First-principles data

1. Ti2WIn (space group P4/mmm), neutral W-on-Ti antisite, 32-atom cell: DFT (PBEsol) DOS near E$_F$ (about ±0.4 eV) 0.626 states/eV per atom
2. AlCu$_2$Ca (space group R3m, No. 160), (11$\bar{2}$0) face, 4.2 Å thick film: DFT (PBEsol) E$_{vac}$ − E$_F$ 3.75 eV
3. ScY$_3$O$_6$ (space group R$\bar{3}$, No. 148), In$_{Y}$, on 1 of 12 sublattice sites: DFT-LDA (remark: doubtful: it includes the strain energy of another functional's geometry) substitution energy 5.70 eV
4. AgIrLa$_2$ (space group R$\bar{3}$m, No. 166), (11$\bar{2}$0) face, 8.4 Å thick film: hybrid DFT (HSE06) (remark: doubtful: it includes the strain energy of another functional's geometry) surface formation energy 0.87 J/m²
5. ZrCl$_2$I$_2$ (space group C2/c, No. 15): rev-vdW-DF2 volume 34.3 Å3/atom
6. Ni$_4$ScMg (space group F$\bar{4}$3m, No. 216): DFT (PBEsol) DOS near E$_F$ (about ±0.4 eV) 0.828 states/eV per atom
7. Ge$_5$SSe$_3$Te (space group R3m, No. 160): hybrid DFT (HSE06) lattice constant a 3.949 Å, c-axis lattice parameter 52.49 Å, crystallographic density D$_x$ 5.339 g/cm³, average distance from each atom to its closest neighbor 2.650 Å, shortest interatomic distance d$_{min}$ 2.564 Å
8. BiIn$_4$AuNi$_6$ (space group P$\bar{6}$m2, No. 187), Pb$_{In}$ (site 2 of 3), on 1 of 12 sublattice sites: vdW-DF (remark: doubtful: it includes the strain energy of another functional's geometry) substitution energy 0.52 eV